Simulation summary

A (010)-oriented surface of GeSiN2O in Cc (thickness t = 5.7 Å) was studied in HSE06@PBE, where its IP equals 7.25 eV.

Within DFT-PBE, the (010) surface of chalcostibite CuSbS2 in Pnma (5.7 Å film) is found to have an IP of 4.96 eV. In the lab, CuSbS2 (Pnma) shows an ionisation energy of 4.98 eV (XPS).

A (110)-oriented surface of galena (lead sulphide) in Fm-3m (thickness t = 12.5 Å) was studied in HSEsol, where its IP equals 4.95 eV. In experiments on PbS (Fm-3m), the ionisation energy is 5 eV (photoemission threshold).

A (001)-oriented surface of diamond cubic elemental silicon in Fd-3m (12.2 Å film with H-terminated surfaces) was studied in DFT-PBEsol, where its IP equals 4.94 eV.

Within LAK, a (11-20)-oriented surface of h-magnesia (thickness t = 5.2 Å) is found to have an IP of 5.70 eV. In the lab, MgO (Fm-3m) shows an ionisation energy of 9.1 eV (UPS).

Within DFT-PBEsol, a (110)-oriented surface of silicon dioxide (SiO2) in I-4 (thickness t = 12.5 Å) is found to have an IP of 8.12 eV. In the lab, SiO2 (amorphous) shows an ionisation energy of 9.4 eV.

The (100) surface of Al3P2As in I-4m2 (9.9 Å film) was studied in DFT-PBEsol, where its IP equals 5.53 eV.

Within optB88-vdW, a 2D sheet of BiSbS3 in P21/m (layer count 1) is found to have an IP of 6.36 eV.